Compound & Symmetry & System & Method & Remark & Result \\
\hline
HfSiO4 & I41/amd & Sc on Si's site & r2SCAN & the spin is unsure; this charge state isn't settled & Sc local moment for q = +2 (PAW sphere) -0.01 μ_B \\
the reaction AlH(CH3)2* → Al(CH3)2* + H* on Al/Cu-terminated η2-CuAl(001) (axes b < c < a) & - & - & RPBE//rev-vdW-DF2 & - & Ea from the adsorbed reactant 0.75 eV; transition-state energy relative to the gas-phase reactant -0.28 eV \\
orthorhombic Ni₅Al₃ & Cmmm & one extra Al atom, on the Ni sublattice, displacing the host Ni, axes chosen with a < b & RPBE + dilute-defect thermodynamics & not checked against measurements; may not be converged with the cell's size; may depend on the cell's size & effective energy of formation of the defect at low temperature, stoichiometric crystal 3.70 eV \\
monoclinic Ga₂O₃ & - & N_{O}–Zn_{Ga} complex, charge +3, spin 1/2, on the Ga site with 4 O at a mean 1.84 Å and the O site with 3 Ga at a mean 1.91 Å, about Cs symmetry, nucleus: Zn with 3 O at 1.85 to 1.92 Å, part of the defect, 2.35 Å from the atom with the most spin & HSE06 & the isotropic part lacks core polarization & a_iso(⁶⁷Zn) -6.95 MHz; ⁶⁷Zn anisotropic hyperfine constant b (A∥ = a + 2b) 2.72 MHz \\
bare Ir(111) surface & - & ordered monolayer of the alkyne C20H38 (R-C≡CH → RCC* + ½ H2, R = octadecyl), grafting density 3.93 molecules/nm², 1 per simulation cell & BEEF-vdW on rev-vdW-DF2 geometries & not checked against measurements & work function of the surface without the monolayer 5.71 eV \\
atomic N adsorbed on TiN(111), with a full layer of F in the places of the next N & - & coverage of 1.08 nm⁻² & RPBE & an idealized termination; a bond of the surface opens & minimum N-Ti distance between adsorbate N and surface Ti 1.76 Å \\
4H-SiC & - & Al_{Si}–B_{C} complex, 4H polytype, charge -1, spin 1/2, on the hexagonal site of Si and the quasi-cubic site of C, about Cs symmetry, nucleus: C with 3 Si at 1.85 to 1.86 Å and 1 Al at 1.96 Å, 3.27 Å from the atom with the most spin, mean of 2 alike & r2SCAN on HSE06 geometries & - & Voronoi spin population of the atom 0.044 electrons \\
a Ga vacancy near the interface of Al2O3 on As-terminated In0.5Ga0.5As(001) & - & 8.3 Å into the In0.5Ga0.5As from interface 1, the upper As-terminated (001) face of In0.5Ga0.5As against Al2O3, at a site bonded to 4 As & HSE06 & one site in one model; this method missed its lab check & Fermi contact coupling of 75As at the atom carrying the most spin, charge state -2 268.5 MHz \\
Nb-O bond breaking by acid hydrolysis (H₃O⁺, aqueous) in the NbO(OH)₂-ONbO(OH)₂ cluster model of Nb₂O₅ & - & hydrolytic pathway, 1 M etchant, 3 added explicit waters & ωB97M-V/SMD//B3LYP-D4 & this method missed its lab check; the metal has fewer neighbors than in many solids, so may react far more easily than its film; the metal may hold too few waters; ωB97M-V's barriers on metals are below measured ones; forms with a further bridge, which can be much lower, were left out & gas-phase electronic contribution to the activation free energy at 25 °C -25.6 kJ mol⁻¹; implicit solvation term in ΔG‡ (25 °C) 65.6 kJ mol⁻¹; zero-point component ΔE_ZPE of the Gibbs activation energy at 25 °C -10.1 kJ mol⁻¹; thermal enthalpy component of the free energy barrier at 25 °C -0.9 kJ mol⁻¹; entropy term (-TΔS) of the free energy barrier at 25 °C 0.9 kJ mol⁻¹ \\
bare hexagonal La2O3(0001) & - & reaction LaCl3(py)* + 3 H* (on O) → La vacancy holding 3 H + LaCl3(py)(g) (py = pyridine) at a top La atom (originally bonded to 6 O), 1.20 nm² cell & ωB97M-V//r2SCAN+rVV10 & not checked against measurements; a state may be metastable & desorption energy of the etching product 4.71 eV \\
low-density amorphous InGaZnO₄ (4.75 g/cm³) & - & Ga atom (bonded to 4 O; 3.10 Å from the defect) at an O vacancy holding one H (charge -1; as H on metal; the missing O was bonded to 2 In, 1 Ga and 1 Zn; nearest metals In at 1.7 Å, Ga at 2.0 Å, In at 2.4 Å, Zn at 2.7 Å and Zn at 3.4 Å) & LAK on r2SCAN geometries & such values missed their lab check; a learned potential made the glass; it may ionize in a larger cell; metals trap two of the electrons, and in HSE06 such forms are almost never as stable as charge +1 & ⁷¹Ga C_Q 18.9 MHz \\
H elimination from cyclo[C(CH₂CH₃)CH₂CH₂CHCH]* giving EtCpH* + H* on Rh(100) & - & EtCpH: 1-ethylcyclopentadiene & rev-vdW-DF2 & this method missed its lab check & Ea from the adsorbed reactant 0.14 eV \\
clean Ta-terminated θ-TaN(0001) & - & ordered monolayer of the phosphonic acid C12H27O3P (R-PO(OH)2 → RPO3H* + ½ H2, R = dodecyl), grafting density 3.36 molecules/nm², 1 per simulation cell & optB88-vdW on rev-vdW-DF2 geometries & this kind of calculation missed its lab check; such changes were mostly too negative; noisy by about 0.05 eV; a packing that reacted further is lower, so the layer may not last & ΔWF upon coating -3.02 eV \\
bixbyite In₂O₃ & - & point defect Ag_{In}, charge +1, spin 1/2, on the In site with 6 O at a mean 2.18 Å, about Ci symmetry, nucleus: In with 6 O at 2.12 to 2.26 Å, 3.37 Å from the atom with the most spin, mean of 2 alike & DD-PBE0 on HSE06 geometries & - & Voronoi spin population of the atom -0.002 electrons \\
antipolar Pbca phase of Hf₀.₅Zr₀.₅O₂ with Sr substituted on 3.12% of the cation sites and 1.56% of the O sites vacant for charge compensation & - & on a (001) polar-phase template at -3% epitaxial strain, in its own energetically favored orientation, one Zr₁₆Hf₁₅SrO₆₃ quasirandom configuration & HSE06 on r2SCAN+rVV10 geometries & not checked against measurements & shift of the highest occupied level from its position in the polar Pca2_1 film, using anion alignment -0.18 eV; CBO with respect to the polar Pca21 film, aligned at the anions 0.11 eV \\
the aqueous cleavage of the Ga-P bond of Ga(OH)2(H2O)-PH2 (a cluster model of GaP) by acid hydrolysis with H3O⁺ & - & 4 further explicit waters, etchant at 1 mol/L, hydrolysis & ωB97M-V/C-PCM//B3LYP-D4 & this method missed its lab check; includes the metal's uptake of water; the metal may hold too few waters & free-energy change at 25 °C from the separated reactants to the intermediate with the bond unbroken and no new group besides water on the metal -15.4 kJ mol⁻¹ \\